## CuAsN2 [I-42d], (110) surface, 8.0 Å film
SCAN results
remark: doubtful: it includes the strain energy of another functional's geometry
surface energy: 0.94 J/m²

## Zr<sub>3</sub>Te<sub>2</sub>S(10-10) [R32], 9.2 Å thick layer
GGA-PBEsol results
remark: doubtful: it includes the strain energy of another functional's geometry
surface energy: 1.23 J/m²

## CrB-type SrSi [Cmcm], (001) surface, 16.2 Å film
PET-OMAD-S (machine-learned potential) results
surface energy: 0.68 J/m²

## silicon carbide(10-10) [P6<sub>3</sub>/mmc], 7.4 Å thick layer
DFT-LDA results
remark: doubtful: it includes the strain energy of another functional's geometry
surface energy: 3.39 J/m²
lab value: SiC (phase not stated): mean surface energy = 2.8 J/m² (ceramic)